Calculated properties

r2SCAN+U run on BaMnP2O7 (P-1, triclinic) finished: formation energy = -2.8 eV/atom
r2SCAN with HSE06 band edges run on Ba2ZnSi2O7 (C2/c), Al on Si's site (remark: further charges may be stable) finished: unpaired electrons (charge 0) = 1, unpaired electrons (charge -1) = 0.00
r2SCAN+rVV10 with HSE06 band edges run on CaYCuTeSe2 (Cmcm), F on Te's site (remark: further charges may be stable) finished: transition level above valence band (+1/-1) = 0.91 eV, transition level below conduction band (+1/-1) = 0.55 eV
r2SCAN+rVV10 run on TiGeTe6 (C2/m, monoclinic), neutral Ti vacancy (V(Ti)), titanium chemical potential at its upper limit finished: formation energy = 4.0 eV
r2SCAN with HSE06 band edges run on Li4UO5 (I4/m, tetragonal), H interstitial (H(i)) finished: transition level above valence band (+1/0) = 2.62 eV, transition level below conduction band (+1/0) = 1.41 eV
DFT (r2SCAN) run on B2 NiAl (Pm-3m), dilute Mn solute (remark: it replaces Al; with a chemical potential of -1.14 eV for the replaced atom) finished: heat of solution from its element = -0.32 eV
r2SCAN+rVV10 run on 2Ha-tantalum diselenide finished: formation energy = -0.9 eV/atom
DFT (r2SCAN) run on SrAu2Si2 (I4/mmm), (001) surface, ending in half a plane of Au over Si finished: work function = 4.4 eV
PBE0 run on β-gallium oxide, Ge–Ge complex (Ge(Ga)–Ge(Ga)) (remark: at or just beyond a band edge in HSE06) finished: transition level above valence band (+2/0) = 4.65 eV, transition level below conduction band (+2/0) = 0.25 eV
r2SCAN+U run on Sr6ScCr(BO3)6 (R-3, rhombohedral) finished: volume = 12 Å³/atom
DFT (r2SCAN) run on Nb15MoO41 (C2), (20-1) surface, ending in O over half a plane of O, Mo, Nb, 3 O (out of 4 O) and Nb finished: work function = 7.5 eV
r2SCAN with HSE06 band edges run on TlTaS3 (Pnma, orthorhombic), S on the Tl site (S(Tl)), at the defect's most favorable μ limit (remark: further charges may be stable) finished: formation energy with Fermi level at valence band top (charge +3) = -0.86 eV, formation energy with Fermi level at valence band top (charge +2) = -0.54 eV, formation energy with Fermi level at valence band top (charge +1) = -0.12 eV
hybrid DFT (HSE06) run on MgZnS2 (112) surface (P-4m2, tetragonal), terminated by MgZnS2 over MgZnS2, from the bulk band edges finished: ionization energy = 7.0 eV
hybrid DFT (HSE06) run on zinc-blende gallium arsenide, vacancy–Cu complex (V(As)–Cu(Ga)) finished: net spin moment (charge +1) = 0 μB, net spin moment (charge -1) = 0 μB
r2SCAN+rVV10 run on RhTe2 (rhodium ditelluride) (P-3m1, trigonal) finished: exfoliation energy = 44.4 meV/Å², exfoliation energy = 197 meV/atom, layer states at Fermi level = 0.55 per eV per atom, layer work function = 5.21 eV, layer thickness between outermost nuclei = 3.07 Å
DFT (r2SCAN) run on Ti2Mo2Ru (101) surface (I4/mmm, tetragonal), terminated by a half layer of Ru over Mo finished: work function = 3.7 eV
r2SCAN with HSE06 band edges run on Cu2ZnSnSeS3 (P1, triclinic), Se vacancy (V(Se)), at the defect's most favorable μ limit (remark: further charges may be stable) finished: formation energy with Fermi level in mid gap = 1.11 eV
r2SCAN+U run on CrTa3(PO4)6 (R3) finished: energy above hull = 0.0 meV/atom, density = 4.07 g/cm³, formation energy with spin-orbit coupling = -2.756 eV/atom
r2SCAN+U run on CaVO2 (10-14) surface (R-3m, rhombohedral), terminated by CaVO2 over CaVO2, from the bulk band edges finished: ionization energy = 2.0 eV
r2SCAN+rVV10 with HSE06 band edges run on YGaS3 (Ama2, orthorhombic), F-for-S substitution (F(S)), Wyckoff position 4b at (0.25, 0.39, 0.71) finished: transition level above valence band (+1/0) = 1.88 eV, transition level below conduction band (+1/0) = 0.96 eV, transition level above valence band (0/-1) = 2.02 eV, transition level below conduction band (0/-1) = 0.83 eV
r2SCAN with HSE06 band edges run on chalcopyrite cadmium silicon arsenide (I-42d, tetragonal), As on the Cd site (As(Cd)), at the defect's most favorable μ limit finished: formation energy with Fermi level in mid gap = 1.61 eV
DFT (r2SCAN) run on NdNiC2 (100) surface (Amm2, orthorhombic), terminated by a half layer of Nd over NiC2 finished: outer atoms move out from slab middle (Nd) = -0.30 Å
DFT (r2SCAN) run on Ti3VN4 (010) surface (Cmmm, orthorhombic), terminated by Ti2N2 over TiVN2 finished: work function = 2.8 eV
hybrid DFT (HSE06) run on HfZr3O8 (I-42m, tetragonal), Hf vacancy (V(Hf)) finished: transition level above valence band (+4/+3) = 1.00 eV, transition level below conduction band (+4/+3) = 4.83 eV